DFT results

Formula & Space group & System & Functional & Ionization potential [eV] \\
\hline
K2LiInAs2 & Cmce & (110) slab, 9.9 Å thick & r²SCAN & 3.62 \\
SrZnCl4 & I41/a & (001) slab, 3.6 Å thick & PBEsol & 7.50 \\